According to DFT (r2SCAN), InGa3O6 [Cm] has a density of 6.10 g/cm^3, an energy relative to competing phases of 23 meV per atom and a cohesive energy per atom of 4.77 eV/atom.
According to DFT (r2SCAN), the (109) surface of CoAg6Al2 [I4/mmm] has a surface formation energy of 1.17 J/m^2.
According to DFT (r2SCAN), AlAuTe4Zn2 [I-42m, no. 121] has a B0 of 52 GPa.
At the DFT (r2SCAN) level, Co3Ga2 [P4/mmm, no. 123] (remark: the magnetic order is undecided) shows a maximum local magnetic moment of 2.19 μB, a Js of 0.49 T, a Fermi-level spin polarization magnitude of 33 % and a min(E_non-FM) − EFM of 72 meV per magnetic atom.
According to DFT (r2SCAN), La3BeAlO7 [P63] has a density of 5.56 g/cm^3, an energy relative to competing phases of 61 meV per atom and a cohesive energy per atom of 6.73 eV/atom.
According to r2SCAN+U+rVV10, MgMoO12P3Ti [R3c, no. 161] has a shear modulus of 50 GPa and a tensile modulus of 134 GPa.
According to DD-r2SCANH with spin-orbit coupling, K2PbTi2O6 [I4/mmm] has a minimum direct energy gap less the fundamental gap with the dielectric-dependent hybrid DD-r²SCANH of 0.00 eV.
At the hybrid DFT (HSE06) level, CsLaMgTe3 [Cmcm, no. 63] shows an E_f of -1.50 eV/atom.
According to hybrid DFT (HSE06), BaHf3V8O24 [P-1] (remark: the magnetic order is undecided) has a maximum local magnetic moment of 0.72 μB.
According to DFT (r2SCAN), Be4NaP3 [Cmcm, no. 63] has a density of 2.28 g/cm^3, an energy relative to competing phases of -21 meV per atom and a cohesive energy per atom of 3.75 eV/atom.
According to DFT (r2SCAN), Cu3Te8Ti4 [P-3m1, no. 164] has a density of 6.67 g/cm^3, an energy relative to competing phases of 118 meV per atom, a cohesive energy per atom of 3.78 eV/atom and a N(EF) of 0.32 per eV per atom.
At the DD-RSH-CAM with spin-orbit coupling level, BiLiS2 [Cmme, no. 67] shows a calculated bandgap energy of 1.34 eV.
According to DFT (r2SCAN), CsTa12Ge3C6Cl6 [P-62m] has a B0 of 70 GPa.
At the DFT (r2SCAN) level, Ag4F5Li (001) [I4, no. 79] shows a surface formation energy of 0.37 J/m^2.
According to DFT (r2SCAN), As2HfMn [P3m1, no. 156] has a maximum local magnetic moment of 4.03 μB, a Js of 0.00 T and a min(E_non-FM) − EFM of -111 meV per magnetic atom.
According to r2SCAN+rVV10, Rb3Li2CuMg2ZnTeS5 [Imm2] has a shear modulus of 19 GPa and a tensile modulus of 48 GPa.
According to r2SCAN+rVV10, Cd2N3Sb [Cmc21, no. 36] has an average volume per atom of 15.6 Å³ per atom.
At the hybrid DFT (HSE06) level, SnF3 [R-3] shows a calculated smallest direct band-gap energy Eg,dir of 4.74 eV.
According to r2SCAN+rVV10, KInTe2 [I4/mcm] has a shear modulus of 14 GPa and a tensile modulus of 34 GPa.
At the hybrid DFT (HSE06) level, CrF6O2V [Cm, no. 8] shows a calculated bandgap energy of 3.86 eV.
According to r2SCAN+rVV10, Ba2H2Rh [I4/mmm, no. 139] has an average volume per atom of 24.6 Å³ per atom.
According to DFT-PBEsol, B2C2Ta3 [P-6m2, no. 187] has a density of 13.82 g/cm^3, an energy relative to competing phases of 44 meV per atom and a N(EF) of 0.35 per eV per atom.
According to DFT (r2SCAN), AlN3Nb2 [P63/mmc, no. 194] has a B0 of 316 GPa.
According to DFT (r2SCAN), V2W (113) [Cmme, no. 67] has a surface formation energy of 2.93 J/m^2.